{"formula": "monoclinic Ga2Ge2O7", "sg": "P2_1/c, monoclinic", "xc": "LDA", "remark": "doubtful", "hole effective mass (harmonic mean over directions) [m_0]": 2.016}
{"formula": "triclinic Zn3AsPO8", "sg": "P1, triclinic", "xc": "PBEsol", "hole effective mass (harmonic mean over directions) [m_0]": 2.091, "median ħω of optical transitions [eV]": 9.780, "alloy formation enthalpy from the P-1 parent compounds Zn3P2O8 and Zn3As2O8 [meV atom⁻¹]": -2.307, "Voigt–Reuss–Hill shear modulus [GPa]": 37.01, "Young's modulus (Voigt–Reuss–Hill average) [GPa]": 96.52, "maximum phonon frequency at Γ (simulation cell) [1/cm]": 1075}
{"formula": "BiSF", "sg": "Pnma", "xc": "rVV10", "remark": "doubtful", "hole effective mass (harmonic mean over directions) [m_0]": 0.607}
{"formula": "monoclinic AgNCO", "sg": "P2_1/m, monoclinic", "xc": "MS0", "hole effective mass (harmonic mean over directions) [m_0]": 1.591}
{"formula": "trigonal KNaTeBr6", "sg": "P312, trigonal", "xc": "r2SCAN", "remark": "doubtful", "hole effective mass (harmonic mean over directions) [m_0]": 3.841}
{"formula": "orthorhombic ZnV2O6 (zinc metavanadate)", "sg": "Amm2, orthorhombic", "xc": "PBEsol+U", "remark": "doubtful", "hole effective mass (harmonic mean over directions) [m_0]": 1.652}
{"formula": "Mg2CdHgTe4", "sg": "P3m1", "xc": "SOGGA", "hole effective mass (harmonic mean over directions) [m_0]": 0.164}
{"formula": "orthorhombic ordered Cd0.25Zn0.75Te", "sg": "Pmm2, orthorhombic", "xc": "r2SCAN", "hole effective mass (harmonic mean over directions) [m_0]": 0.226}